First-principles data

Compound	Symmetry	Case	Functional	Remark	Result
orthorhombic SiC	Pmma	-	GFN1-xTB (tight binding)	doubtful: it relaxed to a cell whose proportions differ from the given one's by over 8%	lowest optical phonon at the zone centre (negative if imaginary) 166.9 cm⁻¹
rhombohedral CrAgSeTe	R3m	(0001) plane strained biaxially by -1.5%	DFT (r2SCAN)	-	net magnetic moment 0.75 μB per atom
AlAsO4	P3121	+1.5% biaxial strain in the (0001) plane	DFT (PBE)	-	theoretical band gap 3.90 eV
rhombohedral HfNBr	R-3m	at the lattice parameters of HfNCl	PBE+D3(BJ)	without LO-TO splitting	highest zone-center phonon frequency 630 cm⁻¹
MgCdSe2	I-42d	-	DFT (PBEsol)	-	density 4.507 g/cm³; mean distance to the nearest neighbour 2.586 Å; lattice constant a 6.001 Å; lattice constant c 12.06 Å; mean distance from the Se site to its 4 nearest neighbours 2.603 Å
rhombohedral GeBi<sub>2</sub>Sb<sub>2</sub>I<sub>2</sub>	R-3m	-	rev-vdW-DF2	-	hole mass (harmonic mean over directions) 0.062 m_e
Sr2GeMnO6	P-3m1	-	DFT (PBEsol)	not the ground state	largest spin moment on one atom 2.372 μB
tetragonal GaIn<sub>6</sub>P<sub>5</sub>As<sub>2</sub>	I4mm	(001) plane strained biaxially by +1.6%	DFT (PBEsol)	-	volume 20.9 Å³ per atom
CdSn3O4	Pmm2	at 4.5 GPa	PBE+D3(BJ)	-	density of states within about 0.2 eV of the Fermi level 0.126 states/eV per atom
hexagonal Sn<sub>2</sub>CdAu	P-6m2	+2.4% strain applied along the [11-20] axis	DFT (PBE)	-	lattice constant c 11.47 Å; density 8.748 g/cm³; mean distance to the nearest neighbour 2.887 Å; shortest distance from Sn to its first shell of neighbours 2.873 Å; longest distance from Sn to its first shell of neighbours 3.140 Å; mean transverse strain -0.977 %
tetragonal AlFe<sub>2</sub>Mo	I4/mmm	-	SevenNet-l3i5 (machine-learned potential)	doubtful	shear modulus (Hill average) 53.17 GPa; Young's modulus (Hill average) 148.2 GPa; Poisson's ratio (Hill average) 0.394; longitudinal speed of sound in a polycrystal 6.249 km/s; transverse speed of sound in a polycrystal 2.617 km/s; elastic Debye temperature 379.2 K
SiO2	P6322	+1.2% biaxial strain in the (0001) plane	SevenNet-0+D3(BJ) (machine-learned potential)	-	energy relative to the unstrained cell 0.888 meV/atom; mean in-plane stress, positive in tension 0.743 GPa
Sr2HfPbO6	Amm2	-	DFT (r2SCAN)	-	hole mass (harmonic mean over directions) 0.795 m_e
hexagonal ordered Si<sub>0.5</sub>Ge<sub>0.5</sub>	P-6m2	(10-10) plane strained biaxially by -1.5%	DFT (LDA)	-	lowest optical phonon at the zone centre (negative if imaginary) 65.25 cm⁻¹
trigonal Zn<sub>4</sub>CdMgO<sub>6</sub>	P3m1	+0.5% strain applied along the [1-100] axis	DFT (PBEsol)	doubtful: the gap is so narrow that the bands may be inverted	hole mass (harmonic mean over directions) 0.547 m_e
fluorite-type CoSi<sub>2</sub>	Fm-3m	(001) plane strained biaxially by +2%	PW91	without LO-TO splitting	highest zone-center phonon frequency 348 cm⁻¹